Computed values

At the DFT-HSE06 level, C on the O site (5-fold site) in YAP (YAlO3) (1 in 24) shows an a-axis length of 5.368 Å, a b-axis lattice constant of 7.371 Å, a cell length c of 5.194 Å, an average of the 2 shortest interatomic distances from the doping site of 1.997 Å and a ΔV_atom/V_atom of 1.443 %.
According to PET-OMat-S (machine-learned potential), TiAg2Cu3Al4 in Cm has a ΔHf of -0.1 eV atom⁻¹.
According to rVV10, a neutral Ge-on-Se antisite defect (site 2 of 4) in Sc2GeSe4 in #160 (28-atom cell) has an electronic density of states near the Fermi level (within about 0.4 eV) of 0.327 states/eV per atom.
According to DFT-r2SCAN, Au on the Ir site (next to 3 In and 6 Y) in Y3Ir2In4 in #174 (25% Au) has an average of the 9 shortest interatomic distances from the doping site of 3.013 Å and a ΔV_atom/V_atom of 1.415 %.
According to DFT-PBEsol, Mg on the Al site in purple plague (AuAl2) (3.12% Mg) (remark: doubtful) has an electronic density of states near the Fermi level (within about 0.4 eV) of 0.344 states/eV per atom.
At the DFT-PBEsol level, the (11-20) face of SrIrGaO6 in #149 (5.1 Å film) shows an E_vac − E_VBM of 6.1 eV.
At the DFT-r2SCAN level, In substituting for Sn in BaAg2SnSe3Te in P1 (1 in 4) (remark: doubtful) shows an energy of substitution of -0.3 eV.
At the DFT (LDA) level, the (11-20) surface of CrZrCN in R3m (6.3 Å film) (remark: not the ground state) shows a work function φ of 3.6 eV.
At the DFT-PBEsol level, Pt3Cu4 in #12 shows an electronic density of states near the Fermi level (within about 0.2 eV) of 0.581 states/eV per atom, a G_VRH of 68.64 GPa, a Young's modulus (Voigt–Reuss–Hill average) of 186.1 GPa, a Poisson's ratio (Hill) of 0.356, a polycrystalline P-wave velocity of 4.478 km s⁻¹ and a shear sound speed (polycrystalline) of 2.120 km s⁻¹.
At the DFT-PBEsol level, La2InGa in #123 shows a ΔHf of -0.5 eV atom⁻¹.
At the r²SCAN+rVV10 level, the (11-20) face of Sc2SeS in #160 (9.1 Å film) shows an electronic density of states near the Fermi level (within about 0.2 eV) of 0.593 states/eV per atom.
According to DFT (LDA), a (11-20) surface slab of MgHgI2 (about 8 Å thick (on the ordered crystal's own axes), with Br for the outermost I) has a CBM depth below vacuum of 3.4 eV.
At the DFT-r2SCAN level, the (10-10) surface of LaCuGa in P-62m (18.2 Å film) shows an E_surf of 1.1 J/m².
At the SevenNet-0 (machine-learned potential) level, K2HF in #166 shows a cell volume per atom of 21 Å³/atom.
At the HISS level, the (11-20) face of V3Ru4Zn in #166 (10.5 Å film) shows a theoretical Eg of 0.0 eV.
According to HSE06+D3(BJ), Hf3Ti3TeS5Se6 in P31m (middle pair) has a theoretical widest gap in the density of states around EF of 0.434 eV and a theoretical E_gap (HOMO-LUMO) of 0.434 eV.